Simulation summary

Calculations on the gas-phase reaction Ru(EtCp)(dmpd) + H2 → Ru(EtCp)H + Hdmpd (dmpd: 2,4-dimethylpentadienyl) with ωB97M-V//PBE0-D3(BJ) (remark: not checked against measurements; the saddle lies below the separated products; oxidative addition wasn't searched) yield an enthalpy of activation, ΔH‡, at T = 298 K for a single step, with separated reactants as the zero of enthalpy of 192.5 kJ/mol, a Gibbs free energy of activation at 298 K and 1 bar (one step, relative to separated reactants) of 226 kJ/mol, a Gibbs free energy of activation at 500 K and 1 bar (one step, relative to separated reactants) of 250 kJ/mol and a Gibbs free energy of activation at 700 K and 1 bar (one step, relative to separated reactants) of 275 kJ/mol.

With LAK on r²SCAN geometries, we obtain for an O atom (bonded to 2 Ga; 3.88 Å from the defect) at interstitial H (charge -1; as a hydroxyl; nearest metals Zn at 2.5 Å, Zn at 2.7 Å, Zn at 2.8 Å, Ga at 2.9 Å and Ga at 3.0 Å) in amorphous gallium-zinc oxide (1:2 Ga:Zn) (remark: such values missed their lab check; a learned potential made the glass; it may ionize in a larger cell; metals trap two of the electrons, and in HSE06 such forms are almost never as stable as charge +1) an electric quadrupole coupling constant C_Q of the O-17 nucleus of -4.60 MHz.

Calculations on the reaction SiClI3* → SiClI2* + I* on Si-terminated C54-TiSi2(111) with rev-vdW-DF2 yield a transition-state Si–I bond length for the bond being broken of 2.63 angstrom, a ν‡ (magnitude of the imaginary frequency, fixed slab) of 22 1/cm, a q_Bader(ads) at the TS of -0.26 e and a zero-point energy contribution to the forward activation barrier of -0.02 eV.

With PBEsol + defect scattering theory, we obtain for substitutional Y (YIr) in iridium [Fm-3m] (remark: spin-orbit coupling would change it) a Δρ0/c in the dilute limit of 3.64 μΩ cm per at.%.

With rev-vdW-DF2//r²SCAN+rVV10, we obtain for a full inhibitor layer of N,N-dimethylaniline (bound by PhNMe2 → C8H10N* + ½ H2) on bare Cu(111) (1.48 nm² cell, 2.0 molecules per nm²) (remark: r2SCAN+rVV10 missed its lab check on layers' densities and losses; the full layer is unfavourable at 200 °C and 100 Pa; this layer may not form) a mean reaction energy, ΔE_rxn, per molecule of -0.06 eV and an adsorption reaction energy of the weakest-bound molecule in the layer (negative = exothermic) of -0.12 eV.

Calculations on Si on In's site next to interstitial O in bixbyite In2O3 [Ia-3] (charge 0, spin 1/2, on the In site with 6 O at a mean 2.19 Å, about C1 symmetry, nucleus: Si with 4 O at 1.62 to 1.68 Å, part of the defect, 3.49 Å from the atom with the most spin) with DD-PBE0 on HSE06 geometries (remark: this charge is never the stable one; the isotropic part lacks core polarization) yield a ²⁹Si isotropic hyperfine coupling constant of -8.47 MHz and an anisotropic ²⁹Si hyperfine constant b (A∥ = a + 2b) of -3.65 MHz.

With ωB97X-D3(BJ), we obtain for gaseous GeMe2(tBu)⁻ (singlet, anion of: (tert-butyl)dimethylgermanium) a length of the shortest bond between central Ge and ligand C of 2.042 angstrom, a longest centre–ligand distance r_max(Ge–C) of 2.076 angstrom, a minimum bond angle θ(C–Ge–C) of 96 deg and a largest ∠C–Ge–C of 99 deg.

Calculations on Br adatom on the Si-terminated (110) surface of Mo3Si with optB88-vdW//rev-vdW-DF2 (remark: the same calculation in rev-vdW-DF2 missed its lab check on binding energies) yield a harmonic-oscillator adsorption free energy at 10 Pa, 200 °C of -1.95 eV, a harmonic-oscillator adsorption free energy at 10 Pa, 300 °C of -1.75 eV and a harmonic-oscillator adsorption free energy at 10 Pa, 400 °C of -1.55 eV.

With rev-vdW-DF2, we obtain for substitutional O at the Si site 0.6 Å below the Co/Si-terminated CoSi(100) surface (oxygen relaxes away from the ideal site) (remark: this method missed its lab check on pure metals; the clean slab may be magnetic) a substitution energy of O for Si (O referenced to gas-phase H2O minus H2, Si to solid Si) of 1.87 eV.

Calculations on F⁺ fragment ion production via e⁻ + SiF(OH)2 → Si(OH)2 + F⁺ + 2e⁻ in the gas phase with r²SCAN-D4//ωB97X-D3(BJ) (remark: not checked against measurements) yield a thermochemical onset at 0 K of 22.34 eV.

With PBE0-D3(BJ), we obtain for the gas-phase reaction GaMe2(hmds) → GaMe2 + hmds (hmds: bis(trimethylsilyl)amido) a length of the Ga-N bond to the dissociating ligand before dissociation of 1.864 angstrom, a total bond order to the leaving ligand (Wiberg-Mayer analysis) of 0.85, a relaxed force constant of the cleaved bond, before cleavage of 279 N/m, a Bader charge of the leaving ligand in the reactant of -0.60 e and an electronic dissociation energy to frozen fragments of 412 kJ/mol.

Calculations on interstitial Li inside the layer in free-standing monolayer 2H-MoTe2 with dielectric-dependent range-separated hybrid r²SCAN yield a thermodynamically stable charge state with the Fermi level at mid-gap of 0.00 e, a stable charge state, max. of 1 e and a most negative stable charge state of -1 e.

With r²SCAN+rVV10, we obtain for polar orthorhombic (Pca21) HfO2 with Al on 6.25% of the cation sites and compensating vacancies on 1.56% of the O sites ((111) film at +1% biaxial strain, one quasi-random Hf30Al2O63 cell, single domain, axis 1 the long one and 3 along the polarization as counted from fluorite) (remark: not checked against measurements) an elastic tensor component C11 of 314 GPa, an elastic tensor component C22 of 386 GPa, an elastic tensor component C33 of 402 GPa, an elastic tensor component C23 of 128 GPa, an elastic tensor component C13 of 90 GPa and an elastic tensor component C12 of 115 GPa.

With PBE0-D4//rev-vdW-DF2, we obtain for the solid phase of PbBr2 (chain structure, space group Pnma, 4 formula units per primitive cell) (remark: the same calculation in rev-vdW-DF2 missed its lab check on differences between like compounds; melting and decomposition are ignored; the crystal's vibrations may need more k-points) a log₁₀[p_vap(25 °C)/Pa] of -18.2, a log₁₀[p_vap(425 °C)/Pa] of 0.3, a log₁₀[p_vap(475 °C)/Pa] of 1.2, a log₁₀[p_vap(525 °C)/Pa] of 2.0 and a temperature at which the vapour pressure of the solid reaches 1 Torr of 809 K.

With HSE06, we obtain for Y on Zn's site in ZnInGaO4 [R3m] (remark: a further charge may be stable; this method missed its lab check) a most positive stable charge of 1 e and a lowest stable charge state of 0.00 e.

With r²SCAN molecular dynamics, we obtain for a recoiling C atom in C [Fd-3m] (bonded to 4 C, 184-atom cell at 0 K, kicked along [-1 -0.52 -0.09], 43° from pointing at a bonded neighbour, on a line that passes 0.8 Å from the C atom 2.4 Å ahead) (remark: not checked against measurements) a TDE for any surviving defect of 37.4 eV and a displacement threshold Td for generating any Frenkel pair of 41.0 eV.